Au6CuIn2 (space group P4_2/mnm, tetragonal) was studied in PET-OMat-S (machine-learned potential), where its ΔE_f equals -0.11 eV/atom.